First-principles data

* Hf3S4Te2 (C2/m), sheet, 2 layers: r2SCAN+SOC WF 5.01 eV
* PdRh2La2(101) surface (P4/mbm), film thickness 12.0 Å: HISS WF 2.66 eV
* Ba3As(11-20) surface (R-3m), film thickness 6.9 Å: HSE12s WF 2.38 eV
* ZrMgSe2(11-20) surface (P63/mmc), film thickness 9.3 Å: GGA-PBEsol WF 3.54 eV
* Y2PdGe (Amm2), (010) surface, 7.7 Å film: r²SCAN WF 3.35 eV
* Ti2Pt2GaSb (I-42d), (110) surface, 8.6 Å film: GGA-PBEsol WF 4.26 eV
* Sr2Pd2Bi3, (100) film, about 11 Å thick (on the ordered crystal's own axes), with Sb for the outermost Bi: GGA-PBEsol WF 3.17 eV
* AlZn2Mg2, thin (100)-oriented layer, slab thickness of about 13 Å, surface indexed in the ordered cell: PBEsol+D3(BJ) WF 3.83 eV
* Al6CuRh5(001) surface (Immm), film thickness 12.8 Å: vdW-DF3-opt1 WF 4.92 eV
* Au2Zn2Al, (010) film, about 14 Å thick (on the ordered crystal's own axes), with Pd for the outermost Au: r²SCAN (remark: doubtful: the cells may differ in a second way, such as a distortion that only some of them made, so their differences needn't come from the stated change) WF 4.48 eV
* BaSr (Fd-3m), (111) surface, 11.0 Å film: r²SCAN WF 2.50 eV
* MoPt2Ag (P4/mmm), (110) surface, 7.9 Å film: r2SCAN+SOC WF 4.76 eV
* YCoSn (Pnma), (100) surface, 14.4 Å film: EV93 WF 3.79 eV
* Ta4HfC5(110) surface (I4/m), film thickness 10.0 Å: r2SCAN+SOC WF 3.79 eV
* Zr3CoGe2 (Pnma), (001) surface, 5.2 Å film: HSE WF 3.82 eV
* Ni5SiSe2 (I4/mmm), sheet, 3 layers: LDA WF 4.85 eV